First-principles data

1. In2Ca6NS (Fm-3m, cubic): r2SCAN+rVV10 E_above_hull 47 meV/atom, cohesive energy 3.68 eV per atom, calculated density 3.21 g/cm³
2. La2PH2I (P-3m1, trigonal): HSE06 computed minimum direct energy gap 2.13 eV, computed Eg^SOC 1.76 eV, computed direct gap Eg,dir with spin-orbit coupling included 2.12 eV
3. CoBa2N2 (C2/m, monoclinic): r²SCAN AFM–PM transition temperature TN 51 K, TMF 730 K, Curie–Weiss θ -692 K
4. PdLi2P4O12 (P-1, triclinic): r2SCAN shifted to the HSE06 gap refractive index n at 49° from [100] (λ = 589 nm) 1.58, refractive index n for 589 nm light polarised at 52° to the c axis 1.66, refractive index n at 42° from [100] (λ = 589 nm) 1.73
5. TiGaCs2S4 (Fddd, orthorhombic): r2SCAN+rVV10 DOS effective mass md* of the conduction band 7.9 m_e, electron effective density of states (Nc) at room temperature 5.6e+20 cm⁻³, ΔE to next CB (same spin) 0.00 eV, hole effective mass 26 m_e, hole DOS effective mass 17 m_e, effective density of states at the valence band edge at room temperature 1.8e+21 cm⁻³
6. MgTlIO6 (P312, trigonal): r2SCAN shifted to the HSE06 gap ordinary refractive index at 589 nm 2.17, refractive index along the c axis at 589 nm 2.25
7. HfGd2N3 (P-3m1, trigonal): r²SCAN maximum ρλ over the transport axes 30.6 ×10⁻¹⁶ Ω m²
8. Mn4La2Ra2O11 (Cmmm, orthorhombic): r2SCAN+U largest local spin moment inside an integration sphere 3.32 Bohr magnetons
9. GaCoY2C (P4/mmm, tetragonal): r²SCAN number of 4p electrons per gallium atom in filled states 2.4, centroid of the occupied Ga 4p PDOS (EF = 0) -1.92 eV, number of 2p electrons per carbon atom in filled states 3.4, centroid of the occupied C 2p PDOS (EF = 0) -3.57 eV
10. AlNaCs2H6 (Fm-3m, cubic): r²SCAN Al–H nearest-neighbor distance 1.79 Å, Na–H nearest-neighbor distance 2.51 Å, Cs–H nearest-neighbor distance 3.06 Å
11. Er2Te5O13 (P-1): r2SCAN+rVV10 number of 2p electrons per oxygen atom in filled states 5.0, centroid of the occupied O 2p PDOS (E_VBM = 0) -2.72 eV
12. Lu2Si2O7 (lutetium disilicate) (P43212, tetragonal): r2SCAN+SOC spin splitting ΔEVB 25 meV, spin-splitting parameter α of the valence band 0.16 eV Å, energy separation of the spin-split conduction bands 0.00 meV
13. Ga2PdRh (C2/m, monoclinic): r²SCAN L* 76, CIELAB a* 0.00, b* 5, C* 5
14. C12H9Cl4N2O2 (P-1, triclinic): r2SCAN+rVV10 E_above_hull 302 meV/atom, cohesive energy 4.81 eV per atom, calculated density 1.82 g/cm³
15. Cu13Si2 (P-1, triclinic): r²SCAN number of 3d electrons per copper atom in filled states 9.8, centroid of the occupied Cu 3d PDOS (EF = 0) -3.36 eV, number of 3p electrons per silicon atom in filled states 3.4, centroid of the occupied Si 3p PDOS (EF = 0) -4.73 eV
16. Cu4Ge3SiO12 (Pmm2): r2SCAN+rVV10 incompressibility 62 GPa
17. BiAgCsBr6 (C2, monoclinic): r2SCAN+rVV10 Ag–Br nearest-neighbor distance 2.60 Å, Bi–Br nearest-neighbor distance 2.77 Å, Cs–Br nearest-neighbor distance 3.53 Å
18. VAg3S4 (C2/c, monoclinic): r²SCAN mean Ag Bader volume 21.1 Å^3, mean V Bader volume 9.7 Å^3, mean S Bader volume 26.0 Å^3
19. Ru2PrB2 (Fddd, orthorhombic): r²SCAN plasma frequency 2.84 eV, root-mean-square Fermi velocity 3.33 ×10⁵ m/s, ρλ 23.0 ×10⁻¹⁶ Ω m², smallest intraband plasma frequency 2.12 eV, Drude plasma energy (maximum over directions) 3.19 eV, product of bulk resistivity and mean free path (ρ0λ) along the optimal axis 20.1 ×10⁻¹⁶ Ω m²
20. Sn2In3AuS8 (R3m, rhombohedral): r²SCAN density of states at the Fermi level 0.059 per eV per atom
21. β-elemental tin: r²SCAN abs. cross section per particle volume (small sphere in water, 400–700 nm) 5.5 μm²/μm³, abs. cross section per particle volume (small sphere in water, 700–1350 nm) 1.8 μm²/μm³
22. AgCoCaGe (P4/nmm, tetragonal): r²SCAN number of 3d electrons per cobalt atom in filled states 8.0, centroid of the occupied Co 3d PDOS (EF = 0) -1.88 eV, number of 4d electrons per silver atom in filled states 9.9, centroid of the occupied Ag 4d PDOS (EF = 0) -4.94 eV, number of 4s electrons per germanium atom in filled states 1.6, centroid of the occupied Ge 4s PDOS (EF = 0) -9.06 eV
23. SbAs2 (C2/m, monoclinic): r2SCAN+rVV10 imaginary part of the dielectric constant due to interband transitions at 0.5 eV 60, imaginary part of the dielectric constant due to interband transitions at 0.75 eV 41, imaginary part of the dielectric constant due to interband transitions at 1 eV 33, imaginary part of the dielectric constant due to interband transitions at 1.25 eV 33, imaginary part of the dielectric constant due to interband transitions at 1.5 eV 32, imaginary part of the dielectric constant due to interband transitions at 2 eV 28
24. ScMn2Ga4 (I4/mmm): r²SCAN d ln μ/d ln V of the magnetic moment μ 0.82, B 91.8 GPa
25. Na2MgPuTe4 (P2/m): r2SCAN+rVV10 atomic volume 30.2 A^3/atom
26. C12H14N4O3 (P-1, triclinic): r2SCAN+SOC spin splitting ΔEVB 0.00 meV, spin-splitting parameter α of the valence band 0.00 eV Å, energy separation of the spin-split conduction bands 0.00 meV, spin-splitting strength α in the conduction band 0.00 eV Å
27. KNpS2O8 (P-1, triclinic): r2SCAN+U Np spin moment magnitude (with SOC) 3.44 Bohr magnetons, net spin magnetisation including spin-orbit coupling 3.89 μB per formula unit
28. Y3Sb2Te (Immm): r2SCAN+rVV10 atomic volume 29.4 A^3/atom
29. SnIn2K2O6 (C2/m, monoclinic): r2SCAN shifted to the HSE06 gap long-wavelength limit of the optical refractive index n∞ 1.79, ε∞ 3.22, refractive index n (λ = 589 nm) 1.83, birefringence in the long-wavelength limit 0.084, birefringence Δn at 589 nm 0.091, Abbe number 34
30. Dy4Si2O7S3 (I41/amd, tetragonal): r²SCAN number of 5d electrons per dysprosium atom in filled states 1.4, centroid of the occupied Dy 5d PDOS (E_VBM = 0) -4.02 eV, number of 3p electrons per silicon atom in filled states 0.9, centroid of the occupied Si 3p PDOS (E_VBM = 0) -6.36 eV, number of 2p electrons per oxygen atom in filled states 5.0, centroid of the occupied O 2p PDOS (E_VBM = 0) -4.73 eV
31. Ag4Cu3 (I4/mmm, tetragonal): r²SCAN density of states at the Fermi level 0.27 per eV per atom
32. C5H4CuO4 (P41212, tetragonal): HSE06 computed minimum direct energy gap 4.12 eV